crystal & case & method & remark & core-level Ru 3d5/2 binding energy (from the Fermi level, calibrated to one measured line) [eV] & core-level Ru 3d5/2 binding-energy shift (relative to the substrate's own line) [eV] & initial-state part of the Ru 3d5/2 shift (relative to the substrate's own line) [eV] & final-state (screening) part of the Ru 3d5/2 shift (relative to the substrate's own line) [eV] \\
\hline
bare Ru(0001) & surface Ru atom (bonded to 9 Ru, and to C of the adsorbate; level with the adsorbate-free surface's top heavy atom; one of 4 alike) beside intact adsorbed PhSH, coverage 0.99 per nm² & r²SCAN ΔSCF on r²SCAN+rVV10 geometries & its lab check passed, but had no case like this; at best metastable, as a reacted form is lower & 279.72 & -0.28 & -0.26 & -0.02 \\